Calculated properties

compound  symmetry  case  functional  remark  result  measured
BeCu₂SiSe₄  Amm2  -  DFT-PBEsol  -  calculated band gap 0.00 eV  -
CrFeCoRu  I4̄m2  (3,3) superlattice  DFT-PBEsol  doubtful  volume 11.3 Å³ per atom  -
HfIrSi  Pnma  -  HISS  -  calculated band gap 0.00 eV  band gap = 0 eV (C37 (Co2Si type), a metal, no gap)
VWBC  Pmn2₁  (1,1) superlattice  DFT-r2SCAN  -  volume 10.4 Å³ per atom  -
ordered ZnInAsSe₀.₅S₀.₅  Pm  (2,2) superlattice  DFT-HSE06  -  calculated band gap 0.94 eV  -
NbCrN  P4/nmm  -  DFT-HSE06  -  density of states within about 0.4 eV of the Fermi level 0.287 states/eV per atom  -
PdAuNiSn2  P3m1  -  DFT-r2SCAN  -  density of states within about 0.4 eV of the Fermi level 0.367 states/eV per atom  -
MgPtGa  P6₃/mmc  -  DFT-HSE06  -  calculated band gap 0.00 eV  -
MnFeNi₄GaSi  P4/mmm  (3,3) superlattice  DFT-HSE06  -  net magnetic moment 1.09 μB per atom  -
HfSc₂Au  P4/mmm  -  PET-OMat-S (machine-learned potential)  -  bulk modulus 82 GPa  -
ordered Mo₀.₅W₀.₅N₂  P6̄m2  (1,1) superlattice  DFT-PBEsol  doubtful  mean electronic relative permittivity 14.38; long-wavelength refractive index (mean over directions) 3.792  -
WCo₄Pt  F4̄3m  -  DFT-r2SCAN  -  density 13.96 g/cm³; mean distance to the nearest neighbour 2.476 Å; lattice constant a 6.637 Å; mean distance from W to its 16 nearest neighbours 2.782 Å  -
Sr2CdNBi  P4/mmm  -  DFT-PBEsol  -  formation energy -0.61 eV per atom  -
HfTaSi  Pnma  -  PET-OMat-S (machine-learned potential)  -  formation energy -0.68 eV per atom  -
In₂H₂SeS  P1  (1,1) superlattice  PET-OMAD-S+D3(BJ) (machine-learned potential)  doubtful: it relaxed to a cell whose proportions differ from the given one's by over 8%  formation energy -0.31 eV per atom  -
MnFePtNi₃  Pmmm  (2,2) superlattice  DFT-r2SCAN  -  net magnetic moment 1.48 μB per atom  -